Simulation summary

ordered Si0.5Ge0.5O2 (space group P21) | LDA (remark: doubtful: it includes the strain energy of another functional's geometry) | energy of formation: -2.5 eV per atom
BaPbTi2O6 (space group I4mm) | PBE (remark: doubtful: it relaxed to a cell whose proportions differ from the given one's by over 8%) | energy of formation: -2.7 eV per atom
Mo2WS3Se3, sheet | PBEsol | energy of formation: -0.8 eV per atom
emplectite (CuBiS2) | r2SCAN | energy of formation: -0.4 eV per atom [measured: formation enthalpy = -138.2 kJ/mol, or -0.3581 eV/atom (298 K, EMF)]
BaSb2O6 (space group P-31m) | PBEsol (remark: doubtful: it includes the strain energy of another functional's geometry) | energy of formation: -2.0 eV per atom
Pb3ZrTiSnO9 (space group Pm) | r2SCAN | energy of formation: -2.3 eV per atom
ordered Mo0.5W0.5Si2 (space group Cmmm) | PBEsol | energy of formation: -0.5 eV per atom
Zr2Pt3S3Se7 (space group P3m1) | r²SCAN+D3(BJ) | energy of formation: -0.9 eV per atom
MnFe2Ni9 (space group P-3m1) | MACE-MPA-0 (machine-learned potential) | energy of formation: -0.1 eV per atom
RbKS3 (space group Cmc21) | MACE-MPA-0+D3(BJ) (machine-learned potential) | energy of formation: -1.0 eV per atom
ordered Sn0.5Si0.5O2 (space group Pmn21) | TPSS (remark: doubtful: it includes the strain energy of another functional's geometry) | energy of formation: -2.1 eV per atom
HgGeSe2 (space group Pmn21) | PW91 (remark: doubtful: it includes the strain energy of another functional's geometry) | energy of formation: -0.1 eV per atom
VIr3 (space group I4/mmm) | r2SCAN (remark: doubtful: it includes the strain energy of another functional's geometry) | energy of formation: -0.4 eV per atom
Sr2TiNbO6 (space group I4/m) | AM05 | energy of formation: -3.2 eV per atom
Hf2TiSnS4Se4 (space group Cm) | LDA (remark: doubtful: it includes the strain energy of another functional's geometry) | energy of formation: -1.1 eV per atom
CsScCl3 (space group Pm-3m) | SCAN | energy of formation: -2.3 eV per atom
CdHgSTe (space group P3m1) | LDA | energy of formation: -0.3 eV per atom
Ag2ZnSiS4 (space group Pc) | PBEsol | energy of formation: -0.5 eV per atom
Fe2Ni3 (space group R-3m) | MACE-MPA-0 (machine-learned potential) | energy of formation: 0.0 eV per atom
antifluorite magnesium germanide | PBE | energy of formation: -0.2 eV per atom [measured: formation enthalpy = -115 kJ/mol]
LiBiHfTiO6 (space group R3) | LDA | energy of formation: -2.9 eV per atom
BaSrZrTiO6 (space group I-4) | r2SCAN | energy of formation: -3.5 eV per atom
ZrSn3Si4S2O14 (space group Pm) | MACE-MPA-0 (machine-learned potential) | energy of formation: -2.1 eV per atom
TaNbC (space group P31m) | LAK (remark: doubtful: it includes the strain energy of another functional's geometry) | energy of formation: -0.6 eV per atom
HfSnSe4 (space group C2/m), sheet, 1 layer | optB86b-vdW (remark: doubtful: it includes the strain energy of another functional's geometry) | energy of formation: -0.7 eV per atom
BaSrF2I2 (space group P21/m) | LDA (remark: doubtful: it includes the strain energy of another functional's geometry) | energy of formation: -3.1 eV per atom
TiTaC (space group P3m1) | PBE (remark: doubtful: it includes the strain energy of another functional's geometry) | energy of formation: -0.6 eV per atom
MoGeSi (space group I4mm) | PBEsol (remark: doubtful: it includes the strain energy of another functional's geometry) | energy of formation: -0.4 eV per atom
orthorhombic tungsten telluride | PBE+D3(BJ) | energy of formation: -0.1 eV per atom [measured: formation enthalpy = -38 kJ/mol, or -0.131 eV/atom (single crystal, 298.15 K, fluorine combustion calorimetry)]
Ca2MgCdF8 (space group Pmm2) | PET-MAD-S 1.6+D3(BJ) (machine-learned potential) | energy of formation: -3.7 eV per atom
ordered Cd0.75Zn0.25Se (space group P3m1) | PET-MAD-S 1.6 (machine-learned potential) | energy of formation: -0.8 eV per atom
Re2N (space group P63/mmc) | revPBE (remark: doubtful: it includes the strain energy of another functional's geometry) | energy of formation: 0.0 eV per atom [measured: Re2N (phase not stated): formation enthalpy = 1 kcal/mol (298 K)]